{"compound": "Ba2CuO7Si2", "space_group": "C2/c, #15", "system": "neutral V_Ba, 24-atom cell", "method": "r2SCAN meta-GGA", "mean outward shift of the defect site's first shell of neighbours [Å]": 0.163, "largest shift of a host atom [Å]": 0.477}
{"compound": "SrZnO2", "space_group": "Pnma", "system": "(100) surface, 8.7 Å film", "method": "r2SCAN meta-GGA", "ionization energy [eV]": 5.15}
{"compound": "Ba3NaO9Ru2", "space_group": "P-3m1, #164", "system": "neutral Na_Ba (site 1 of 2), 30-atom cell, from the pure elements", "method": "DFT (PBEsol)", "formation energy [eV]": 3.97}
{"compound": "Mg2Ni2Sc3", "system": "(110)-cut slab, about 11 Å thick (on the ordered crystal's own axes), with In for the outermost Mg", "method": "HSEsol", "magnetic moment [μB per atom]": 0.01}